Calculated properties

[PBE0] rhombohedral FeAl31O48 [R3, #146] (remark: the magnetic order is undecided): maximum magnetic moment on an individual atom = 3.97 μ_B, μ_0M_s = 0.09 T
[r2SCAN meta-GGA] tetragonal Zr4PdGa [P4/mcc, #124] (remark: the magnetic order is undecided): maximum magnetic moment on an individual atom = 0.12 μ_B, μ_0M_s = 0.00 T, absolute spin polarisation at the Fermi level = 0.00 %, magnetic energy difference ΔE = E_other − EFM (lowest-energy other order) = -4 meV per magnetic atom
[r2SCAN meta-GGA] Ca2CoIrO6 [P21/c]: maximum magnetic moment on an individual atom = 2.64 μ_B, μ_0M_s = 0.00 T, magnetic energy difference ΔE = E_other − EFM (lowest-energy other order) = -24 meV per magnetic atom
[r2SCAN meta-GGA] monoclinic YIrO4 [P21/c, #14]: maximum magnetic moment on an individual atom = 0.68 μ_B, μ_0M_s = 0.00 T, magnetic energy difference ΔE = E_other − EFM (lowest-energy other order) = -60 meV per magnetic atom
[r2SCAN meta-GGA] monoclinic FeCo4Ga [C2/m, #12]: maximum magnetic moment on an individual atom = 3.01 μ_B, μ_0M_s = 1.68 T, absolute spin polarisation at the Fermi level = 57 %, magnetic energy difference ΔE = E_other − EFM (lowest-energy other order) = 51 meV per magnetic atom
[r2SCAN meta-GGA] tetragonal TiNb3 [P4/mmm, #123]: maximum magnetic moment on an individual atom = 0.55 μ_B, μ_0M_s = 0.00 T, absolute spin polarisation at the Fermi level = 0.00 %, magnetic energy difference ΔE = E_other − EFM (lowest-energy other order) = -10 meV per magnetic atom
[r2SCAN meta-GGA] rhombohedral Ti2Cr2C3 [R-3m, #166]: maximum magnetic moment on an individual atom = 2.03 μ_B, μ_0M_s = 0.00 T, absolute spin polarisation at the Fermi level = 0.00 %, magnetic energy difference ΔE = E_other − EFM (lowest-energy other order) = -214 meV per magnetic atom
[r2SCAN meta-GGA] hexagonal Mn3Ge [P63/mmc]: maximum magnetic moment on an individual atom = 3.67 μ_B, μ_0M_s = 0.56 T, absolute spin polarisation at the Fermi level = 27 %, magnetic energy difference ΔE = E_other − EFM (lowest-energy other order) = -88 meV per magnetic atom; vs experiment: ordered moment = 2 μB (hexagonal, for Mn, neutron diffraction); Mn3Ge (D0_22, I4/mmm): saturation magnetisation = 0.09 T (298 K)
[r2SCAN meta-GGA] orthorhombic Sc3AsS [Pnma, #62] (remark: the magnetic order is undecided): maximum magnetic moment on an individual atom = 0.11 μ_B, μ_0M_s = 0.05 T, absolute spin polarisation at the Fermi level = 5 %, magnetic energy difference ΔE = E_other − EFM (lowest-energy other order) = 1 meV per magnetic atom
[HSE06 hybrid DFT] cubic CaCeReH6 [F-43m, #216]: maximum magnetic moment on an individual atom = 0.96 μ_B, μ_0M_s = 0.00 T, magnetic energy difference ΔE = E_other − EFM (lowest-energy other order) = -22 meV per magnetic atom
[r2SCAN meta-GGA] tetragonal Ni5Pd4 [I4/mmm, #139]: maximum magnetic moment on an individual atom = 0.98 μ_B, μ_0M_s = 0.56 T, absolute spin polarisation at the Fermi level = 78 %, magnetic energy difference ΔE = E_other − EFM (lowest-energy other order) = 63 meV per magnetic atom
[r²SCAN+U] monoclinic BaMnB2O5 [P21/c, #14]: maximum magnetic moment on an individual atom = 4.13 μ_B, μ_0M_s = 0.00 T, magnetic energy difference ΔE = E_other − EFM (lowest-energy other order) = -23 meV per magnetic atom
[r²SCAN+rVV10] monoclinic ZrIn31Sn16S16 [P2, #3] (remark: the magnetic order is undecided): maximum magnetic moment on an individual atom = 0.37 μ_B, μ_0M_s = 0.01 T, absolute spin polarisation at the Fermi level = 81 %, magnetic energy difference ΔE = E_other − EFM (lowest-energy other order) = -1 meV per magnetic atom
[r²SCAN+U] triclinic Li4Mn3Ti2O10 [P-1, #2]: maximum magnetic moment on an individual atom = 4.09 μ_B, magnetic energy difference ΔE = E_other − EFM (lowest-energy other order) = -22 meV per magnetic atom
[r²SCAN+rVV10] trigonal Gd2GeBr2 [P-3m1, #164]: maximum magnetic moment on an individual atom = 7.04 μ_B, μ_0M_s = 0.00 T, magnetic energy difference ΔE = E_other − EFM (lowest-energy other order) = -14 meV per magnetic atom
[r²SCAN+U] NiAsO3 [R-3]: maximum magnetic moment on an individual atom = 1.70 μ_B, μ_0M_s = 0.00 T, magnetic energy difference ΔE = E_other − EFM (lowest-energy other order) = -6 meV per magnetic atom
[r2SCAN meta-GGA] cubic Mn2CoRu [F-43m, #216]: maximum magnetic moment on an individual atom = 3.63 μ_B, μ_0M_s = 0.58 T, absolute spin polarisation at the Fermi level = 56 %, magnetic energy difference ΔE = E_other − EFM (lowest-energy other order) = -220 meV per magnetic atom
[r²SCAN+rVV10] monoclinic Ba6SnO2 [C2/m, #12] (remark: the magnetic order is undecided): maximum magnetic moment on an individual atom = 0.04 μ_B, μ_0M_s = 0.05 T, absolute spin polarisation at the Fermi level = 1 %
[r2SCAN meta-GGA] cubic Ti6AuSb [Pm-3, #200] (remark: the magnetic order is undecided): maximum magnetic moment on an individual atom = 0.21 μ_B, μ_0M_s = 0.00 T, absolute spin polarisation at the Fermi level = 0.00 %, magnetic energy difference ΔE = E_other − EFM (lowest-energy other order) = -1 meV per magnetic atom
[DFT (PBEsol)] La24Al7MoO48 [Cm] (remark: the magnetic order is undecided): maximum magnetic moment on an individual atom = 0.96 μ_B, μ_0M_s = 0.03 T, magnetic energy difference ΔE = E_other − EFM (lowest-energy other order) = 0.0 meV per magnetic atom
[r2SCAN meta-GGA] cubic CeIrSi [P213, #198] (remark: the magnetic order is undecided): maximum magnetic moment on an individual atom = 0.92 μ_B, μ_0M_s = 0.00 T, absolute spin polarisation at the Fermi level = 0.00 %, magnetic energy difference ΔE = E_other − EFM (lowest-energy other order) = -2 meV per magnetic atom
[r2SCAN meta-GGA] cubic Co7Pd24As [Pm-3m, #221]: maximum magnetic moment on an individual atom = 2.33 μ_B, μ_0M_s = 0.56 T, absolute spin polarisation at the Fermi level = 53 %, magnetic energy difference ΔE = E_other − EFM (lowest-energy other order) = 13 meV per magnetic atom
[r²SCAN+U] orthorhombic NaFe3O5 [Cmcm, #63]: maximum magnetic moment on an individual atom = 3.89 μ_B, μ_0M_s = 0.00 T, magnetic energy difference ΔE = E_other − EFM (lowest-energy other order) = -181 meV per magnetic atom
[r²SCAN+U] monoclinic Zn3Ni2Mn4O12 [C2/c, #15]: maximum magnetic moment on an individual atom = 3.34 μ_B, μ_0M_s = 0.54 T, magnetic energy difference ΔE = E_other − EFM (lowest-energy other order) = -15 meV per magnetic atom